DFT results

Task: estimate the DFT-PBEsol result for skutterudite LaRu$_4$P$_{12}$ (+0.5% uniaxial strain along [001]).
Answer: near-Fermi-level density of states (DOS, window half-width ≈ 0.4 eV) 0.208 states/eV per atom, strain energy E$_s$ 0.297 meV atom⁻¹ and uniaxial stress (+ tensile, − compressive) 1.260 GPa

Task: estimate the DFT-PBEsol result for monoclinic Ti$_5$MoIr$_6$ (space group Pm) (-0.75% biaxial strain in the (010) plane).
Answer: near-Fermi-level density of states (DOS, window half-width ≈ 0.4 eV) 0.732 states/eV per atom, strain energy E$_s$ 2.048 meV atom⁻¹ and mean biaxial stress (tension positive) -3.047 GPa